Simulation summary

Within MACE-MPA-0 (machine-learned potential), TlCd₃ [R3̄m] is found to have a shear modulus (Hill average) of 3.20 GPa, a Young's modulus (Hill average) of 9.25 GPa, an elastic constant C11 of 28.37 GPa, an elastic constant C12 of 24.65 GPa, an elastic constant C13 of 27.09 GPa and an elastic constant C33 of 37.85 GPa.
Within SevenNet-l3i5 (machine-learned potential), WTi3O8 [C222] is found to have a shear modulus (Hill average) of 33.89 GPa, a Young's modulus (Hill average) of 95.00 GPa, a Poisson's ratio (Hill average) of 0.402, a longitudinal speed of sound in a polycrystal of 6.362 km/s, a transverse speed of sound in a polycrystal of 2.580 km/s and an elastic Debye temperature of 376.0 K.